Simulation summary

* Nb3V3Mo6Si4 in P1: TASK DOS within ~0.4 eV of E<sub>F</sub> 0.423 states/eV per atom
* Ba<sub>2</sub>AuP in No. 166, (11-20) slab, 9.3 Å slab: HSE06 E<sub>vac</sub> − E<sub>CBM</sub> 2.3 eV
* VPt<sub>2</sub>Pd in No. 123, neutral vanadium on the Pd site, periodic cell with 32 atoms: HSE06 DOS within ~0.4 eV of E<sub>F</sub> 0.399 states/eV per atom, spin polarisation near the Fermi level 25.32 %, total spin moment per cell 16.49 μ_B, largest atomic spin magnetic moment 1.947 μ_B
* AgCu<sub>4</sub>Al<sub>2</sub> in No. 139, (100) slab, 4.5 Å slab: r²SCAN+D3(BJ)-ATM electron work function 4.2 eV
* Co<sub>8</sub>Pt<sub>3</sub> in No. 12: EAM (force field) Hill-averaged shear modulus G<sub>H</sub> 54.29 GPa, Hill-averaged Young's modulus 149.3 GPa, ω<sub>max</sub>(Γ) of the simulation cell 268.7 1/cm, ν<sub>VRH</sub> 0.375, polycrystalline longitudinal elastic wave velocity v<sub>l</sub> 4.506 km/s, shear sound speed (polycrystalline) 2.017 km/s
* ordered Mg<sub>0.75</sub>Zn<sub>0.25</sub>O in No. 215, P<sub>O</sub> defect, 1 out of 16: r2SCAN substitution energy E<sub>sub</sub> 7.2 eV
* HfTi<sub>2</sub>SiO<sub>8</sub> in No. 35, Ti<sub>Hf</sub><sup>×</sup> defect, periodic cell with 48 atoms: HSE06 average displacement of first-nearest-neighbor atoms away from the defect site -0.093 Å, maximum atomic displacement in the host lattice 0.115 Å
* ordered Hf<sub>0.6</sub>Zr<sub>0.4</sub>S<sub>0.2</sub>Se<sub>1.8</sub> in No. 156, Vac<sub>Zr</sub><sup>×</sup> defect (site 2 of 2), periodic cell with 45 atoms: r²SCAN+D3(BJ) average displacement of first-nearest-neighbor atoms away from the defect site -0.134 Å, maximum atomic displacement in the host lattice 0.142 Å